{"formula": "substrate-free Hf₀.₅Zr₀.₅O₂ film with a thickness of 7 cation layers, cut parallel to the (101) plane of the polar Pca21 crystal", "case": "polar axis c, Hf and Zr in alternate planes, bare", "xc": "r2SCAN+rVV10", "remark": "not checked against measurements; the k-mesh can miss a band edge", "electron affinity (from the bulk band edge, polarization's positive face) [eV]": 1.17, "electron affinity (from the bulk band edge, polarization's negative face) [eV]": 3.08}
{"formula": "gaseous SiH2(NHtBu)2", "case": "name: bis(tert-butylamino)silane (BTBAS)", "xc": "binary-encounter-Bethe (BEB) theory on Hartree-Fock orbitals with an ωB97M-V threshold", "remark": "not checked against measurements", "total electron-impact ionization cross section at 10 eV [Å²]": 0.262, "total electron-impact ionization cross section at 12 eV [Å²]": 0.786, "total electron-impact ionization cross section at 15 eV [Å²]": 2.87, "total electron-impact ionization cross section at 20 eV [Å²]": 9.14, "total electron-impact ionization cross section at 30 eV [Å²]": 18.8, "total electron-impact ionization cross section at 50 eV [Å²]": 27.0}
{"formula": "H-saturated Si(100)-2×1 (two H per dimer, one on each Si)", "case": "band of the antisymmetric C-H stretch of CH2 bonded to two C (mixed with the antisymmetric C-H stretch of CH2 bonded to C and Si; one mode per cell) at the reacting site after the step Si-H* + Si(nPr)(OMe)3 → Si-Si(nPr)(OMe)2* + MeOH, 1.2 nm² cell", "xc": "DFT-PBEsol", "remark": "the product may have lower forms", "harmonic wavenumber [cm-1]": 2955}
{"formula": "Pca2₁ Hf₀.₅Zr₀.₅O₂ with 18.8% Ge on the cation sites", "case": "stress-free, one quasi-random Hf13Zr13Ge6O64 cell, single domain, axis 1 the long one and 3 along the polarization as counted from fluorite", "xc": "DFT (LDA)", "remark": "not checked against measurements", "piezoelectric constant e33 [C/m²]": -1.63, "piezoelectric constant e31 [C/m²]": -2.32, "piezoelectric constant e32 [C/m²]": -2.04, "piezoelectric constant e15 [C/m²]": -0.53, "piezoelectric constant e24 [C/m²]": 1.22}
{"formula": "Σ51 (772)[1-10] symmetric tilt grain boundary in bcc Ta", "xc": "PBEsol+SOC + Landauer transport", "remark": "the same calculation in r2SCAN missed its lab check; may depend on the cell's size", "specific resistance [fΩ m²]": 0.761, "mean electron reflection probability [%]": 57.1, "Landauer conductance per area [×10¹⁵ S/m²]": 0.7503}
{"formula": "near-interfacial (V_O + 2 H) defect in the a-Al₂O₃/bixbyite In₂O₃(001) heterostructure", "case": "0.0 Å into the bixbyite In2O3 from interface 1", "xc": "DFT-r2SCAN", "remark": "one site in one model; the passivant doesn't stay bonded at the defect; a nearby site is lower; a lower state of another sort isn't counted; its depth differs with its charge; not checked against measurements", "binding energy (positive if bound) relative to 2 free H atoms (Fermi level at the VBM of bixbyite In2O3) [eV]": 7.21}
{"formula": "vacancy-compensated Sr-doped ZrO₂ (monoclinic, P21/c) with 3.12% Sr on cation sites and 1.56% vacancies on O sites", "case": "clamped to the polar phase's (111) plane at +2% biaxial strain, in its own lowest orientation, one quasi-random Zr31SrO63 cell", "xc": "DFT-PBEsol", "remark": "not checked against measurements", "mean static permittivity (at fixed strain)": 22.1, "static permittivity normal to the film (at fixed strain, with its long axis at about 55° to the film's normal, its twofold axis at about 55° to the film's normal and the normal within its obtuse angle)": 23.1, "mean optical permittivity": 5.41, "lowest principal static permittivity (at fixed strain)": 18.6, "middle principal static permittivity (at fixed strain)": 23.4, "highest principal static permittivity (at fixed strain)": 24.2}
{"formula": "dissociation of adsorbed N₂ into 2 N adatoms on Mo(110) with CN preadsorbed at 5.3 nm⁻²", "case": "1.12 nm² cell", "xc": "rev-vdW-DF2", "remark": "the layer rearranges into a higher form than its reference, and a lower one may exist", "N-N distance in the transition state (breaking bond) [Å]": 1.81, "magnitude of the transition state's imaginary frequency (rigid slab) [cm-1]": 552, "net Bader charge on the adsorbate in the transition state [e]": -1.71, "zero-point correction to the forward barrier [eV]": -0.04}
{"formula": "BF₃ on the (211) surface of iridium", "xc": "r2SCAN+rVV10//rev-vdW-DF2", "remark": "the same calculation in rev-vdW-DF2 missed its lab check on binding energies", "harmonic free energy of adsorption at 10 Pa (200 °C) [eV]": 0.67, "harmonic free energy of adsorption at 10 Pa (300 °C) [eV]": 0.87, "harmonic free energy of adsorption at 10 Pa (400 °C) [eV]": 1.07}
{"formula": "β-Si₃N₄(0001) with a NH₂ coverage of 6.0 nm⁻² and a NH coverage of 6.0 nm⁻²", "case": "etch step (*N)2SiF2 + NH3(g) → (*N)SiF2(NH2) + *NH (NH3 breaking the Si-N back bond; once the site has reacted with 1 HF; the site also has a dative bond to *NH2), 1.50 nm² cell", "xc": "transition-state theory on RPBE//r2SCAN+rVV10", "remark": "r2SCAN+rVV10 missed its lab check on barriers", "log10 of the rate of crossing the barrier in s⁻¹ (from the gas at 1 Torr, per free site, 25 °C)": -27.3, "log10 of the rate of crossing the barrier in s⁻¹ (from the gas at 1 Torr, per free site, 250 °C)": -14.9, "log10 of the rate of crossing the barrier in s⁻¹ (from the gas at 1 Torr, per free site, 600 °C)": -8.2}
{"formula": "dissociation of gaseous HNC⁺ into NH and C⁺", "case": "parent molecule: hydrogen isocyanide", "xc": "ωB97M-V//ωB97X-D3(BJ)", "remark": "not checked against measurements", "dissociation energy at 0 K [eV]": 8.23}
{"formula": "splitting of chemisorbed Al(CH₃O)Cl₂ into adsorbed Al(CH₃O)Cl and a chlorine adatom on Al-terminated Al₃Ta(110)", "xc": "harmonic transition-state theory on RPBE//rev-vdW-DF2", "log10 of the forward rate constant in s⁻¹ (200 °C)": 8.2, "log10 of the forward rate constant in s⁻¹ (300 °C)": 9.1, "log10 of the forward rate constant in s⁻¹ (400 °C)": 9.7, "log10 of the backward rate constant in s⁻¹ (300 °C, per site at unit coverages)": 12.8, "log10 of the reaction probability per collision from the gas (300 °C)": 0.0}
{"formula": "the gas-phase dissociative ionization e⁻ + CF3CF2CH3 → CH3CF2CF2⁺ + F + 2 e⁻", "case": "parent molecule: 1,1,1,2,2-pentafluoropropane", "xc": "PBE0-D3(BJ)//ωB97X-D3(BJ)", "thermochemical threshold energy at 0 K [eV]": 13.80}
{"formula": "amorphous InGaZnO₄ quenched at 3 K/ps", "case": "Ga atom (bonded to 4 O; 2.98 Å from the defect) at an O vacancy holding one H (charge -1; as H on metal; the missing O was bonded to 2 In, 1 Ga and 1 Zn; nearest metals In at 1.3 Å, In at 2.1 Å, Ga at 2.3 Å, Zn at 2.7 Å and Ga at 3.4 Å)", "xc": "LAK on r2SCAN geometries", "remark": "such values missed their lab check; a learned potential made the glass; metals trap two of the electrons, and in HSE06 such forms are almost never as stable as charge +1", "quadrupole coupling C_Q of ⁷¹Ga [MHz]": -22.1}
{"formula": "the gas-phase ion-pair formation e⁻ + RuCl(OH) → Ru(OH)⁺ + Cl⁻ + e⁻", "xc": "PBE0-D3(BJ)//ωB97X-D3(BJ)", "remark": "not checked against measurements", "thermochemical threshold energy at 0 K [eV]": 8.35}
{"formula": "Ga–Ru pair (neutral atoms, isolated)", "case": "lowest electronic state found, relative to the separate atoms", "xc": "scalar-relativistic r2SCAN", "remark": "not checked against measurements", "interaction energy (2.2 Å apart) [eV]": -2.256}
{"formula": "amorphous In-Zn oxide (In:Zn = 1:3)", "case": "O atom (bonded to 2 In and 2 Zn; 3.51 Å from the defect) at interstitial H (charge -1; as H on metal; nearest metals Zn at 1.7 Å, Zn at 1.8 Å, In at 2.7 Å, Zn at 2.7 Å and Zn at 2.9 Å)", "xc": "DFT-r2SCAN", "remark": "such values missed their lab check; a learned potential made the glass; usually not the lowest form at this charge", "quadrupole coupling C_Q of ¹⁷O [MHz]": 2.02, "field-gradient asymmetry η": 0.30}
{"formula": "TiO₂/HfO₂ superlattice (anatase structure, (001) orientation)", "case": "1 and 1 cation planes in turn, stress-free, space group C2, the ideal anatase cell's axes a ≤ b", "xc": "DFT-PBEsol", "remark": "the same calculation in PBEsol on the r2SCAN+rVV10 structure missed its lab check", "optical permittivity along a": 5.22, "optical permittivity along b": 5.22, "optical permittivity along c": 4.88}
{"formula": "bare NiAl(110)", "case": "surface Al atom (bonded to 6 Ni and 2 Al, and to Cl of the adsorbate; 0.2 Å above the adsorbate-free surface's top heavy atom; one of 4 alike) beside intact adsorbed MoCl5, coverage 1.08 per nm²", "xc": "r2SCAN ΔSCF on r2SCAN+rVV10 geometries", "remark": "its lab check passed, but had no case like this; may be in another magnetic state; its calibration, in a metal, may not carry over", "core-level Al 2p3/2 binding energy (from the Fermi level, calibrated to one measured line) [eV]": 72.04}
{"formula": "gaseous Al(CH2tBu)Cl2", "case": "name: dichloro(neopentyl)aluminium", "xc": "PBE0-D3(BJ)//ωB97X-D3(BJ)", "vertical ionization energy [eV]": 9.85, "adiabatic ionization energy [eV]": 8.97}
{"formula": "bare TiN(100)", "case": "TiCl4 adsorbed on a full inhibitor layer of butanethiol (bound by BuSH → C4H9S* + ½ H2; 5.6 per nm²), less one molecule per cell,, 1.78 nm² cell", "xc": "optB88-vdW//r2SCAN+rVV10", "remark": "not checked against measurements; its electronic state is in doubt; the reference layer relaxed to a lower form", "molecular adsorption energy (negative if bound) [eV]": -0.58}
{"formula": "H2 adsorbed on Ru(0001) precovered with 0.6 cymene per nm²", "case": "1.59 nm² cell, cymene: p-cymene", "xc": "rev-vdW-DF2", "remark": "this method missed its lab check on clean surfaces", "adsorption energy (negative if bound) [eV]": -0.48}
{"formula": "He–Ge pair (neutral atoms, isolated)", "case": "lowest electronic state found, relative to the separate atoms", "xc": "scalar-relativistic LDA", "remark": "not checked against measurements", "interaction energy (0.07 Å apart) [eV]": 7812.0, "interaction energy (0.1 Å apart) [eV]": 4581.9, "interaction energy (0.125 Å apart) [eV]": 3200.3, "interaction energy (0.15 Å apart) [eV]": 2335.1, "interaction energy (0.2 Å apart) [eV]": 1339.5, "interaction energy (0.25 Å apart) [eV]": 823.6}
{"formula": "α-cristobalite SiO₂(101) surface with 4.9 single silanols/nm²", "case": "etch step (*O)3Si(CF3) + H2O(g) → (*O)2Si(CF3)(OH) + *OH (H2O breaking the Si-O back bond), 1.63 nm² cell", "xc": "r2SCAN+rVV10", "remark": "not checked against measurements", "adsorption energy before reaction (negative if bound) [eV]": -0.60, "reaction energy (from the separated reactants to the product) [eV]": -0.09, "reaction energy (from the separated reactants to the product, at the best site found) [eV]": -0.21}